First-principles data

r²SCAN run on AgIrBa₅ (C2/c, No. 15), 193Ir Mössbauer spectrum finished: isomer shift at Ir nuclei with respect to a metallic Ir absorber = 3.29 mm/s
r2SCAN+rVV10 run on C₁₂H₁₂N₄NiO₄ (Fddd, No. 70) finished: distance to the convex hull = 154 meV atom⁻¹, crystal binding energy relative to isolated atoms = 5.06 eV per atom, mass per unit volume = 1.70 g cm⁻³
r²SCAN run on MoCaO₄ (C2/m, No. 12) finished: splitting of the top two valence bands = 0.00 eV
r2SCAN shifted to the HSE06 gap run on CoInZrSe3 (Cmcm) finished: calculated absorption onset energy minus bandgap = 0.22 eV, direct optical absorption onset E_onset at 10 μm⁻¹ = 1.49 eV, 589 nm absorption coefficient due to k-conserving transitions = 31 per μm, η_max of an ideal 0.5 μm thick solar cell (direct transitions only) = 20.3 %
HSE run on Ni₂Tl₂KF₇ (I4/mmm, No. 139) finished: calculated bandgap energy = 4.9 eV
r²SCAN run on CuAg₂HF₆ (Pmn2₁, No. 31) finished: magnetization M = 0.0 Bohr magnetons per atom
r²SCAN run on Zn₂Ca₃Si₂ (C2/m, No. 12) finished: E_form = -0.4 eV per atom
r2SCAN+rVV10 run on Bi₃LuO₄Cl₄ (Amm2, No. 38) finished: hole DOS effective mass = 3.3 m_e, effective valence band density of states (300 K) = 1.5e+20 per cm³, splitting of the top two valence bands = 0.21 eV
r²SCAN run on YCo2As2 (P4/nmm) finished: reflectance (λ = 450 nm) = 39 %, reflectance (λ = 550 nm) = 47 %, reflectance (λ = 633 nm) = 47 %, reflectance (λ = 650 nm) = 47 %
r²SCAN run on Ni₄Co₃Hf₂ (Fmmm, No. 69) finished: Ni quadrupolar coupling magnitude = 9.40 MHz, position of the highest-frequency peak in the nickel NQR spectrum = 4.91 MHz
r2SCAN+U run on V3(PO4)2 (P21/c) finished: mean V Bader volume = 10.9 Å³, mean P Bader volume = 2.8 Å³, mean O Bader volume = 14.1 Å³
r2SCAN+rVV10 run on SnCuTl₂Br₅ (Cmc2₁, No. 36) finished: V/N = 30 Å3/atom
HSE run on RbTl2VCl5 (Immm) finished: calculated minimum direct band gap = 3.51 eV, calculated band-gap energy (incl. SOC) = 3.24 eV
r²SCAN run on GaIn₂Ca₈ (C2/m, No. 12) finished: V/N = 33 Å3/atom
r2SCAN+U run on NpK₃O₂F₅ (I4₁/a, No. 88) finished: fully spin-polarised energy range at the top of the valence band = 0.68 eV, fully spin-polarised energy range at the bottom of the conduction band = 0.29 eV
r²SCAN run on CuAgSe₂ (C2/m, No. 12) finished: modulus of rigidity = 11.1 GPa, tensile modulus = 30.4 GPa, Poisson's ratio = 0.37, mass per unit volume = 6.61 g cm⁻³, modulus of hydrostatic compression = 34.9 GPa, universal anisotropy factor AU = 7.3